Q: What does DFT-PBEsol give for a thin (110)-oriented layer of MgTi2Mo (about 9 Å thick (on the ordered crystal's own axes), with Ag for the outermost Mg)?
A: The work function is 4.31 eV.

Q: What does SevenNet-0 (machine-learned potential) give for AuCuF6 (P21/c) (remark: without LO-TO splitting)?
A: The highest phonon wavenumber at q = 0 (without LO–TO splitting) is 441 cm⁻¹.

Task: estimate the DFT-HSE06 result for BaAu2Sn (P6_3/mmc).
Answer: average DOS within approximately ±0.4 eV of the Fermi level 0.375 states/eV per atom, modulus of rigidity (Hill average) 21.07 GPa, Hill-averaged Young's modulus 55.27 GPa, elastic stiffness c11 92.49 GPa, elastic stiffness c12 44.35 GPa and elastic stiffness c13 27.86 GPa

Task: estimate the DFT-PBEsol result for a (111) film of Ti6In2N (about 10 Å thick (on the ordered crystal's own axes), with Al for the outermost In).
Answer: average nearest-neighbor distance ⟨d_NN⟩ 2.246 angstrom, distance between the outermost atomic planes 7.213 angstrom and minimum distance d_min from a substitution site to any atom in the rest of the slab 2.899 angstrom